Formula & System & Method & Shortest Mo-Ru bond length between adsorbate and surface [Å] & Shortest Cl-Ru bond length between adsorbate and surface [Å] & Shortest O-Ru bond length between adsorbate and surface [Å] \\
\hline
MoOCl4 on the bare ruthenium (0001) surface & coverage 0.99 per nm², reacted: split into MoOCl (on Ru) and 3 × Cl (on Ru), 3 Mo-Cl bonds opened & r2SCAN+rVV10 & 2.30 & 2.45 & 2.07 \\